Simulation summary

cubic PrNi4Cd in F-43m by DFT-r2SCAN -> interband ε_2 at 3 eV 11, interband ε_2 at 5 eV 9.5
cubic Sc2OsPt in Fm-3m by DFT-r2SCAN -> interband ε_2 at 3 eV 9.4, interband ε_2 at 5 eV 14
Lu3Os4Si13 in Pm-3n by DFT-r2SCAN -> interband ε_2 at 3 eV 16, interband ε_2 at 5 eV 17
orthorhombic Y2Ag7 in Cmcm by DFT-r2SCAN -> interband ε_2 at 0.5 eV 112, interband ε_2 at 0.75 eV 54, interband ε_2 at 1 eV 38, interband ε_2 at 1.25 eV 27, interband ε_2 at 1.5 eV 19, interband ε_2 at 2 eV 12